{"formula": "monolayer WS2 capped with amorphous HfO2", "case": "O vacancy (charge 0; 3.2 Å into the amorphous HfO2 from the interface; nearest its centre are Hf at 1.9 Å, Hf at 1.9 Å and Hf at 2.4 Å) in a stack", "xc": "PBEsol on HSE06+D3(BJ) geometries", "remark": "atoms' shifts narrowly missed their lab check; one small model of the interface", "initial-state Hf 4f binding-energy shift caused by the defect (one atom 1.9 Å from the defect's centre, the lower in value of 2 sorts there) [eV]": 0.13, "initial-state Hf 4f binding-energy shift caused by the defect (one atom 1.9 Å from the defect's centre, the higher in value of 2 sorts there) [eV]": 0.20, "initial-state Hf 4f binding-energy shift caused by the defect (one atom 2.4 Å from the defect's centre) [eV]": -0.18, "initial-state O 1s binding-energy shift caused by the defect (one atom 2.5 Å from the defect's centre, the lower in value of 2 sorts there) [eV]": 0.15, "initial-state O 1s binding-energy shift caused by the defect (one atom 2.5 Å from the defect's centre, the higher in value of 2 sorts there) [eV]": 0.24, "initial-state O 1s binding-energy shift caused by the defect (one atom 2.6 Å from the defect's centre) [eV]": 0.18}
{"formula": "amorphous Hf0.5Zr0.5O2 on amorphous SiO2", "case": "interstitial H (charge -1; 0.5 Å into the amorphous SiO2 from the interface; nearest its centre are H at 0.0 Å, Hf at 1.8 Å and O at 2.6 Å) in a stack", "xc": "PBEsol on HSE06 geometries", "remark": "atoms' shifts narrowly missed their lab check; one small model of the interface; includes a wider rearrangement of the stack", "initial-state Hf 4f binding-energy shift caused by the defect (one atom 1.8 Å from the defect's centre) [eV]": -0.22, "initial-state O 1s binding-energy shift caused by the defect (one atom 2.6 Å from the defect's centre, the 3rd highest in value of 3 sorts there) [eV]": -0.30, "initial-state O 1s binding-energy shift caused by the defect (one atom 2.6 Å from the defect's centre, the 2nd highest in value of 3 sorts there) [eV]": -0.04, "initial-state O 1s binding-energy shift caused by the defect (one atom 2.6 Å from the defect's centre, the highest in value of 3 sorts there) [eV]": 0.65, "initial-state O 1s binding-energy shift caused by the defect (one atom 2.8 Å from the defect's centre) [eV]": -0.20, "initial-state Si 2p binding-energy shift caused by the defect (one atom 2.9 Å from the defect's centre) [eV]": -0.31}
{"formula": "monoclinic HfO2(001) sandwiched between Ti3AlC(001) electrodes", "case": "Cl on O's site (2.2 Å into the monoclinic HfO2(001) from the electrode's outer plane; nearest its centre are Cl at 0.0 Å, Ti at 2.4 Å and Hf at 2.4 Å) in a stack", "xc": "PBEsol on r2SCAN geometries", "remark": "atoms' shifts narrowly missed their lab check; one small model of the interface; the stack's own moments are left out", "initial-state Hf 4f binding-energy shift caused by the defect (one atom 3.5 Å from the defect's centre) [eV]": -0.06, "initial-state O 1s binding-energy shift caused by the defect (one atom 3.7 Å from the defect's centre) [eV]": 0.06, "initial-state Ti 2p binding-energy shift caused by the defect (one atom 3.9 Å from the defect's centre) [eV]": -0.13, "initial-state O 1s binding-energy shift caused by the defect (one atom 3.9 Å from the defect's centre) [eV]": 0.06}